Computed values

According to r2SCAN+rVV10, the reaction C5H7O2* + H2 → Hacac + H* at a full inhibitor layer of acetylacetone (enol) (bound by Hacac + NH2* → C5H7O2* + NH3; 3.4 per nm²) on non-crystalline Si$_{3}$N$_{4}$ with 4.3 surface NH$_{2}$ and 4.3 surface NH per square nanometer (in-plane cell area 1.16 nm²) (remark: one patch of a glass that a learned potential made; the slab has a lower form) has a H–O separation at the saddle point for the bond that forms of 1.26 Å, a H–Si separation at the saddle point for the bond that forms of 1.75 Å, a H-H distance at the transition state, for a bond that the reaction breaks of 0.97 Å, a d$_{TS}$(O–Si) of the bond cleaved in the reaction of 1.77 Å, a lower bound on the imaginary frequency of the transition state of 815 cm⁻¹ and a zero-point correction to the TS energy referenced to the separated reactants of 0.11 eV.